Simulation summary

HfTaB2C [R-3m] by r2SCAN meta-GGA => magnetic moment 0.00 Bohr magnetons per atom
TlLuF6 [R-3] by r2SCAN meta-GGA => formation energy -3.13 eV/atom
Ti$_{4}$B$_{2}$O$_{11}$ [#13] by r2SCAN meta-GGA => B$_{0}$ 157 GPa
FeSi [#62] by r2SCAN meta-GGA => maximum local magnetic moment 1.88 Bohr magnetons, μ$_{0M}$ 0.00 T, absolute value of the spin polarization at E$_{F}$ 0.00 %, E(lowest non-FM order) − E(FM) -25 meV per magnetic atom; vs experiment: FeSi (phase not stated): saturation moment per atom = 0.1 μB (5 K, disordered alloy, per Fe atom, magnetisation measurements)
MgBe$_{3}$Te$_{4}$ [#121] by an optimally tuned hybrid (PBE-based, with a spin-orbit correction) => calculated E$_{g}$,dir − E$_{g}$,fund (OT hybrid functional) 0.00 eV
MnHf$_{3}$Se$_{7}$ [#12] by r2SCAN+rVV10 => B$_{0}$ 42 GPa
GaAl$_{3}$O$_{6}$ (0001) [#148] by G0W0 from r2SCAN, with the vacuum from r2SCAN (remark: from the mean of two faces 0.6 eV apart) => G₀W₀ ionization energy (IE) of the lowest-energy facet 8.60 eV, EA (G0W0, most stable surface) 0.41 eV
KIr$_{2}$O$_{3}$(OH) [#166] by r2SCAN meta-GGA => formation energy -0.87 eV/atom